{"formula": "Ti2NbCo3", "sg": "Imma", "xc": "LDA", "average DOS within approximately ±0.4 eV of the Fermi level [states/eV per atom]": 0.856}
{"formula": "Nb2V5Mo5", "sg": "C2/m", "case": "neutral V-on-Nb antisite, 36-atom cell", "xc": "HSE06", "average DOS within approximately ±0.4 eV of the Fermi level [states/eV per atom]": 0.727}
{"formula": "B2 NiMn", "sg": "Pm-3m", "xc": "r2SCAN-L", "average DOS within approximately ±0.4 eV of the Fermi level [states/eV per atom]": 0.633, "near-E_F spin polarization [%]": -48.84, "maximum local spin moment [μB]": 3.711}
{"formula": "La2Y2Sn2O", "sg": "I4/mmm", "xc": "r2SCAN", "average DOS within approximately ±0.4 eV of the Fermi level [states/eV per atom]": 0.778}